La2CN2O2 (P-3m1); PBEsol (remark: doubtful: two programs disagree under PBEsol); hole mass (harmonic mean over directions) 2.333 m_e
SrCaHf3O8 (Cm); vdW-DF-cx (remark: doubtful); hole mass (harmonic mean over directions) 2.369 m_e
CdScAsSe (R3m); TPSS (remark: doubtful); hole mass (harmonic mean over directions) 1.722 m_e
FeAs2O (Pmc21); r2SCAN+rVV10; hole mass (harmonic mean over directions) 3.987 m_e; largest spin moment on one atom 3.179 μB
Mg6ZnO7 (R-3m); PBEsol; hole mass (harmonic mean over directions) 1.581 m_e; shear modulus (Hill average) 113.2 GPa; Young's modulus (Hill average) 276.2 GPa; elastic constant C11 331.6 GPa; elastic constant C12 86.43 GPa
Li6BiSb (Pmmn), 2 + 2 superlattice; MVS; hole mass (harmonic mean over directions) 0.328 m_e
BeZn3S4 (P-4m2); r2SCAN+D3(BJ); hole mass (harmonic mean over directions) 0.446 m_e
KCuH2 (I-42d); PBEsol; hole mass (harmonic mean over directions) 0.605 m_e; shear modulus (Hill average) 16.29 GPa; Young's modulus (Hill average) 42.30 GPa; elastic constant C11 73.30 GPa; elastic constant C12 9.66 GPa
Rb4SSe (P4/mmm); r2SCAN (remark: doubtful); hole mass (harmonic mean over directions) 2.906 m_e
Mg2Zn2CdO5 (Cm); LDA; hole mass (harmonic mean over directions) 1.196 m_e; energy of mixing from Mg2Zn3O5 and Mg2Cd3O5 in the Imm2 structure 3.855 meV/atom
Co4SbAs3S4 (P1); r2SCAN (remark: doubtful); hole mass (harmonic mean over directions) 0.540 m_e
K3Ag3Sb2 (R-3m); PBEsol+D3 (remark: doubtful); hole mass (harmonic mean over directions) 0.617 m_e
Sc3InS6 (R3); r2SCAN; hole mass (harmonic mean over directions) 0.540 m_e
Cs3Na3As2 (R-3m); r2SCAN+SOC (remark: doubtful); hole mass (harmonic mean over directions) 1.834 m_e
KZnHgGaSe4 (I-4); PBEsol (remark: doubtful); hole mass (harmonic mean over directions) 0.279 m_e
NaBC (P-6m2); mBEEF; hole mass (harmonic mean over directions) 0.387 m_e